Computed values

Task: estimate the GW (G0W0 from PBE) result for gallium monoarsenide (ε = -4.5% along [111], all other strain components zero).
Answer: calculated E_gap 0.59 eV
Experimentally, unstrained GaAs (zincblende, F-43m) has a band gap of 1.43 eV.

Q: What does PBEsol+D3 give for Mg5ZnSe6 (space group Cmmm)?
A: The calculated E_gap is 0.85 eV.

Task: estimate the LDA result for MgHgS2 (space group R3m, no. 160) ((0001) biaxial strain, ε = +1.5%).
Answer: calculated E_gap 0.67 eV

Q: What does GW (G0W0 from PBE) give for zinc-blende cadmium(II) selenide (space group F-43m, no. 216) (at 2 GPa)?
A: The calculated E_gap is 1.36 eV.
Measurements on CdSe (zincblende, F-43m) at ambient pressure find a band gap of 1.7 eV (300 K).

Task: estimate the PW91 result for alpha-Ta2C (space group P-3m1) (-1% biaxial strain in the (0001) plane).
Answer: calculated E_gap 0.00 eV
Experimentally, unstrained Ta2C (P-3m1) has a band gap of 0 eV (a metal, no gap).

Task: estimate the PBE result for MoTi (space group Pm-3m, no. 221) (cell parameters taken from NbTi).
Answer: calculated E_gap 0.00 eV

Task: estimate the r²SCAN result for AgIn (space group Pm) (-0.8% biaxial strain in the (001) plane).
Answer: calculated E_gap 0.00 eV

Task: estimate the HSE06 result for strontium zirconium trioxide (space group R3m, no. 160).
Answer: calculated E_gap 4.95 eV

Task: estimate the r2SCAN0 result for HgCdSe2 (space group P3m1).
Answer: calculated E_gap 1.38 eV

Q: What does PBEsol give for GeSi11 (space group Cm) (+3.6% biaxial strain in the (001) plane, other dimensions held)?
A: The calculated E_gap is 0.30 eV.

Q: What does PBEsol give for K2TaNbO6 (space group Pmm2, no. 25)?
A: The calculated E_gap is 1.74 eV.
In experiments on KTa0.5Nb0.5O3 (alloy), the band gap is 3.6 eV.

Task: estimate the PBEsol+D3(BJ) result for MgZnTe2 (space group R3m).
Answer: calculated E_gap 1.32 eV

Task: estimate the B3LYP result for wurtzite mercury(II) telluride (cell parameters taken from CdTe) (remark: doubtful: the k-mesh, or the interpolation on it, may be too coarse).
Answer: calculated E_gap 0.49 eV
In experiments on unstrained HgTe (phase not stated), the band gap is 0.0 eV (zero-gap material).

Task: estimate the LDA result for Al3BN4 (space group Cmc2_1, no. 36).
Answer: calculated E_gap 3.73 eV

Q: What does SCAN give for α-cristobalite silicon(IV) oxide (space group P4_32_12, no. 96) (uniaxially strained by -2% along [110])?
A: The calculated E_gap is 6.02 eV.
Measurements on unstrained SiO2 (amorphous, fused silica) find a band gap of 9.0 eV (298 K).

Task: estimate the PBE result for SnGeO4 (space group Cmmm, no. 65) (uniaxially strained by +1.5% along [010]).
Answer: calculated E_gap 0.57 eV

Q: What does PBE0 give for Al7PAs6 (space group R3, no. 146)?
A: The calculated E_gap is 2.83 eV.

Q: What does LDA give for a two-dimensional (2D) nanosheet of FePS4 (cell parameters taken from NiPS4)?
A: The calculated E_gap is 0.00 eV.

Q: What does B3LYP give for La4Se3S2O2 (space group Amm2, no. 38)?
A: The calculated E_gap is 2.29 eV.

Task: estimate the GLLB-SC result for CdAlGaS4 (space group P2, no. 3).
Answer: calculated E_gap 4.12 eV

Q: What does HSE06 give for SrCoOTe (space group Cmcm, no. 63)?
A: The calculated E_gap is 0.00 eV.

Q: What does revPBE+D3(BJ) give for beta-LiAg (space group Pm-3m, no. 221)?
A: The calculated E_gap is 0.00 eV.

Task: estimate the r²SCAN result for Mg3ZnO4 (space group Pm-3m, no. 221) (uniaxially strained by -4.5% along [111]).
Answer: calculated E_gap 2.93 eV

Q: What does TASK give for Cd6S2SeTe3 (space group Cm, no. 8)?
A: The calculated E_gap is 1.93 eV.